Relaxed structures from a DFT study of Ti(CH3NCH2)(N(CH3)2)2Cp adsorbed on Si-terminated TiSi(210) (axes b < c < a)

They can include metastable forms and reference structures, such as a clean host or a free molecule. Learned potentials proposed many of the starting structures, and made any amorphous part.

A slab (C11H22N3Si64Ti65), relaxed in rev-vdW-DF2 with the first 72 atoms held:
165
Lattice="13.9654 0 0 -0.3216 13.9617 0 0 0 27.5" pbc="T T F"
Si 6.966 1.031 6
Si 13.211 1.752 6
Si 3.394 4.522 6
Si 9.639 5.242 6
Si -0.178 8.012 6
Si 6.067 8.733 6
Si 10.216 11.503 6
Si 2.496 12.223 6
Ti 4.547 0.161 6.142
Ti 8.825 2.804 6.142
Ti 0.975 3.652 6.142
Ti 5.253 6.295 6.142
Ti 11.369 7.142 6.142
Ti 1.682 9.785 6.142
Ti 7.797 10.633 6.142
Ti 12.075 13.275 6.142
Ti 1.365 0.478 6.636
Ti 5.644 3.121 6.636
Ti 11.759 3.969 6.636
Ti 2.072 6.612 6.636
Ti 8.187 7.459 6.636
Ti 12.466 10.102 6.636
Ti 4.616 10.95 6.636
Ti 8.894 13.593 6.636
Si 10.945 1.531 6.778
Si 3.225 2.251 6.778
Si 7.373 5.021 6.778
Si 13.618 5.742 6.778
Si 3.802 8.511 6.778
Si 10.047 9.232 6.778
Si 0.23 12.002 6.778
Si 6.475 12.723 6.778
Si 1.505 2.589 8.426
Si 7.75 3.309 8.426
Si 11.899 6.079 8.426
Si 4.179 6.8 8.426
Si 8.327 9.57 8.426
Si 0.607 10.29 8.426
Si 4.755 13.06 8.426
Si 11.001 13.781 8.426
Ti 6.936 0.871 8.568
Ti 13.052 1.719 8.568
Ti 3.365 4.362 8.568
Ti 9.48 5.209 8.568
Ti 13.758 7.852 8.568
Ti 5.908 8.7 8.568
Ti 10.186 11.343 8.568
Ti 2.336 12.19 8.568
Ti 3.755 1.188 9.062
Ti 9.87 2.036 9.062
Ti 0.183 4.679 9.062
Ti 6.298 5.526 9.062
Ti 10.577 8.169 9.062
Ti 2.727 9.017 9.062
Ti 7.005 11.66 9.062
Ti 13.12 12.507 9.062
Si 1.336 0.318 9.204
Si 5.484 3.088 9.204
Si 11.73 3.809 9.204
Si 1.913 6.579 9.204
Si 8.158 7.299 9.204
Si 12.306 10.069 9.204
Si 4.586 10.79 9.204
Si 8.735 13.559 9.204
Si 13.582 0.656 10.852
Si 5.862 1.377 10.852
Si 10.01 4.146 10.852
Si 2.29 4.867 10.852
Si 6.438 7.637 10.852
Si 12.683 8.357 10.852
Si 2.866 11.127 10.852
Si 9.112 11.848 10.852
Ti 1.48 2.418 11.03
Ti 11.874 5.909 11.037
Ti 4.007 6.77 11.041
Ti 8.294 9.406 11.048
Ti 0.434 10.263 11.043
Ti 10.831 13.748 11.015
Ti 7.593 3.264 11.054
Ti 4.736 12.886 11.053
Ti 7.994 0.109 11.514
Ti 12.273 2.743 11.487
Ti 4.399 3.59 11.5
Ti 8.683 6.229 11.513
Ti 0.833 7.08 11.508
Ti 5.112 9.723 11.511
Ti 11.219 10.571 11.5
Ti 1.517 13.21 11.484
Si 3.629 1.108 11.603
Si 0.062 4.608 11.618
Si 6.226 5.393 11.62
Si 10.451 8.092 11.623
Si 2.65 8.89 11.625
Si 13.042 12.381 11.62
Si 9.842 1.894 11.708
Si 6.868 11.592 11.68
Ti 13.583 0.533 13.345
Ti 9.005 11.783 13.333
Ti 5.718 1.272 13.399
Ti 9.997 4.038 13.362
Ti 2.166 4.854 13.351
Ti 6.424 7.507 13.356
Ti 12.559 8.336 13.351
Ti 2.844 10.979 13.352
Si 3.572 13.42 13.4
Si 8.195 2.221 13.528
Si 0.387 3.004 13.516
Si 4.615 5.676 13.53
Si 10.771 6.494 13.533
Si 1.037 9.168 13.534
Si 7.193 9.975 13.532
Si 11.427 12.673 13.462
Ti 2.517 1.707 13.731
Ti 6.857 4.324 13.763
Ti 12.927 5.216 13.754
Ti 3.288 7.802 13.762
Ti 9.353 8.705 13.762
Ti 13.682 11.294 13.756
Ti 5.758 12.266 13.975
Si 12.088 2.752 14.119
Si 7.713 13.888 14.091
Ti 10.425 0.791 14.168
Si 4.384 3.387 14.16
Si 8.502 6.214 14.198
Si 0.82 6.893 14.191
Si 4.93 9.694 14.195
Si 11.219 10.384 14.156
Si 1.359 13.193 14.193
C 4.949 13.826 15.434
H 5.542 0.951 15.479
H 3.929 13.739 15.838
H 8.154 11.387 15.883
N 5.867 12.932 16.067
N 10.564 0.411 16.248
H 10.53 12.257 16.198
H 6.586 2.601 16.289
H 12.009 13.199 16.436
H 10.902 2.488 16.694
H 4.215 11.716 16.658
C 10.931 13.148 16.69
H 12.327 1.451 16.808
Ti 7.776 13.873 16.775
C 8.385 11.151 16.94
C 11.238 1.491 16.998
H 9.401 10.716 16.973
C 5.187 12.058 17.05
C 7.015 2.055 17.128
H 9.098 2.798 17.149
H 7.672 10.359 17.245
H 5.793 11.168 17.252
C 8.346 2.148 17.581
N 8.271 12.326 17.787
H 10.851 13.024 17.787
H 5.297 0.829 17.858
C 6.338 1.121 17.951
H 5.011 12.588 18.004
H 11.094 1.376 18.089
C 8.502 1.263 18.681
C 7.25 0.639 18.913
H 9.414 1.096 19.248
H 9.532 11.427 19.211
C 8.575 11.979 19.16
H 7.797 11.314 19.583
H 6.702 13.865 19.679
H 8.663 12.864 19.799
